DFT results

At the r2SCAN+rVV10 on rescaled rev-vdW-DF2 geometries level, outward diffusion of B at the Al-terminated θ-CuAl2(001) surface (1.4 B atoms/nm², from its most stable site 2.15 to 4.3 Å deep to that up to 2.15 Å deep) (remark: not checked against measurements) shows an overall activation barrier E_a (not ZPE-corrected) of 0.67 eV.
According to r2SCAN + Boltzmann transport with a constant mean free path, YCuPb (P63mc) (r2SCAN structure) (remark: not checked against measurements) has an orbital contribution to the transverse MR ratio (3-axis avg., B·λ = 100 T·nm) of 1.2 %, an orbital contribution to the transverse MR ratio (3-axis avg., B·λ = 1000 T·nm) of 80 %, a three-axis-averaged longitudinal orbital magnetoresistance at Bλ = 100 T·nm of 0.20 % and a three-axis-averaged longitudinal orbital magnetoresistance at Bλ = 1000 T·nm of 6.6 %.
According to B3LYP-D4/C-PCM, the third transition state in the aqueous cleavage of the Si-O bond of Si(OH)2F-OSi(OH)3 (a cluster model of SiO2) by water (helped by F⁻) (3 further explicit waters, etchant at 1 mol/L, associative path; at this point: Si-O breaks and H transfer) has a distance between the central Si and the leaving O of 2.290 Å and an imaginary frequency magnitude of 124 cm⁻¹.
According to rev-vdW-DF2, C₂H₂* on Pt(111) (remark: this method missed its lab check) has an adsorption energy, with more negative values meaning stronger binding of -2.70 eV and an E_f (vs. CH₄(g), H₂(g)) of 1.80 eV.
According to DFT-PBEsol, Gd- and F-doped o-Hf₀.₅Zr₀.₅O₂ (Pca2₁), Gd on 3.12% of cation sites and F on 1.56% of anion sites (stress-free, one quasi-random Zr16Hf15GdO63F cell) (remark: not checked against measurements) has a lattice parameter a of 5.253 Å, a lattice parameter b of 5.047 Å and a c-axis lattice constant of 5.072 Å.
According to transition-state theory on r2SCAN+rVV10, bis(cyclopentadienyl)cobalt adsorbed on clean Cu(111) surface (0.88 nm² cell, gas at 10 Pa) has a common logarithm of the fraction of sites occupied by the intact molecule at equilibrium at 250 °C, disregarding reactions of -3.0.
At the r2SCAN+rVV10//rev-vdW-DF2 level, the reaction cyclo[CCCHCHCHCH]* → CCHCHCHCHC* on Ru/Si-terminated CsCl-type RuSi(110) (remark: the same calculation in rev-vdW-DF2 missed its lab check) shows a forward activation barrier from the adsorbed reactant of 1.11 eV.
At the rev-vdW-DF2 level, the CH₂CH* → CH₂* + CH* reaction on aluminum-terminated γ-TiAl(110) (remark: not checked against measurements) shows a reaction energy relative to isolated adsorbed species, without coadsorbate interactions of -0.70 eV.
At the optB88-vdW//rev-vdW-DF2 level, CCC(C)O* on Mo(321) (remark: the same calculation in rev-vdW-DF2 missed its lab check) shows a ΔE_form with CH₄, H₂O and H₂ gases as the energy reference of 3.74 eV.
At the RPBE//rev-vdW-DF2 level, Cl loss from SiCl₄* to give SiCl₃* and Cl* on the Si-terminated (112) facet of tetragonal-phase MoSi₂ already carrying 12.1 O adatoms per nm² (1.24 nm² cell) (remark: the layer has a lower arrangement that the search missed; the surface itself rearranges; may include a further rebuilding of the surface) shows a transition-state energy referenced to the vapor-phase reactant of 1.63 eV and a transition-state energy relative to that on the clean surface, both referenced to the gas phase of 0.28 eV.
According to DFT-PBEsol, an interstitial B atom (Bᵢ) in cubic O₃Y₂ (in the lowest form on its migration path) (remark: a rival form or path lies close; not checked against measurements) has a lowest eigenvalue of the elastic dipole tensor in charge state +3, with the Fermi level at the VBM (positive for lattice expansion) of 7.8 eV, an intermediate principal value of the elastic dipole tensor (positive = expansive) for charge state +3, Fermi level at the VBM of 11.6 eV and a maximum eigenvalue of the elastic dipole tensor P_ij for q = +3 and E_F = E_VBM (positive = expansive) of 14.0 eV.
At the a collision-limit estimate on PBE0-D3(BJ) level, the gas-phase reaction SnCl2(NH2Me) → SnCl2 + MeNH2 (remark: not checked against measurements) shows a log10 of an upper bound on the high-pressure rate constant in s⁻¹ at 200 °C of 6.2, a log10 of an upper bound on the high-pressure rate constant in s⁻¹ at 300 °C of 8.3 and a log10 of an upper bound on the high-pressure rate constant in s⁻¹ at 400 °C of 9.7.
According to PBEsol on rescaled r2SCAN geometries, a substrate-free layer, 1.84 nm thick, parallel to the (111) plane of Al (#225) (8 atomic layers) (remark: this method missed its lab check on elements' work functions) has a WF of 4.14 eV.
According to DFT (r2SCAN), the interface between bcc Mo(110) and CsCl-structured RhAl(110) (listed from the bottom up, matched at 4:2 surface cells, strained by up to 2.9%, close-packed rows parallel) (remark: this method missed its lab check; an idealized interface) has an interfacial work of adhesion, RhAl overlayer on Mo of 4.52 J/m2.
According to r2SCAN+rVV10, polar orthorhombic (Pca21) ZrO2 with Al on 3.12% of the cation sites, Ga on 3.12% of the cation sites and compensating vacancies on 1.56% of the O sites (stress-free, one quasi-random Zr30AlGaO63 cell, single domain, axis 1 the long one and 3 along the polarization as counted from fluorite) has an unrelaxed-ion elastic constant C33 of 433 GPa.
At the r2SCAN ΔSCF on r2SCAN+rVV10 geometries level, hydroxylated α-Al₂O₃(11̄02) (4.1 terminal OH/nm², 4.1 bridging OH/nm²) shows a bulk-like O 1s binding energy at about 6 Å depth (vacuum-level reference, calibrated using one measured line) of 535.82 eV.